Simulation summary

* WRu₄NiAl₂ in No. 166, under biaxial strain of -1.2% in the (101̄0) plane: PBEsol density of states within about 0.2 eV of the Fermi energy 0.693 states/eV per atom, energy difference ΔE with respect to the unstrained lattice 5.656 meV atom⁻¹, direction-averaged in-plane stress σip (positive for tension) -5.782 GPa
* scandium diboride (ScB₂) in No. 12, fixed ScC₂ cell: HSE06 density of states within about 0.2 eV of the Fermi energy 0.294 states/eV per atom
* Lu₃PBi₂ in No. 164, under biaxial strain of -0.75% in the (0001) plane: vdW-DF-cx density of states within about 0.2 eV of the Fermi energy 0.229 states/eV per atom
* HfWTi₂Si₄ in No. 25: optB88-vdW density of states within about 0.2 eV of the Fermi energy 0.487 states/eV per atom
* CdTaNi₂ in No. 123: mBEEF density of states within about 0.2 eV of the Fermi energy 0.439 states/eV per atom, Fermi velocity averaged over the Fermi surface 4.571 10⁵ m/s
* PuSe2 in P4/nmm, +1% biaxial strain in the (001) plane: optB86b-vdW density of states within about 0.2 eV of the Fermi energy 1.972 states/eV per atom, electron spin polarization in an energy window around EF 92.05 %, max. atomic spin moment ms 5.012 Bohr magnetons
* Nb₂PtAg₃ in No. 25: WC density of states within about 0.2 eV of the Fermi energy 0.479 states/eV per atom
* La₅TlSe₄ in No. 87: vdW-DF-C09 density of states within about 0.2 eV of the Fermi energy 0.496 states/eV per atom
* Cr₄Al₃ in No. 139: PBEsol density of states within about 0.2 eV of the Fermi energy 0.486 states/eV per atom, electron spin polarization in an energy window around EF 0.86 %, max. atomic spin moment ms 0.804 Bohr magnetons
* rhombohedral europium oxyfluoride: PBEsol density of states within about 0.2 eV of the Fermi energy 1.571 states/eV per atom, electron spin polarization in an energy window around EF 100 %, max. atomic spin moment ms 6.021 Bohr magnetons
* Sc₄C₂SbAs in No. 187: LDA density of states within about 0.2 eV of the Fermi energy 0.316 states/eV per atom
* Hf₅TaNbC₃ in No. 156: r2SCAN density of states within about 0.2 eV of the Fermi energy 0.520 states/eV per atom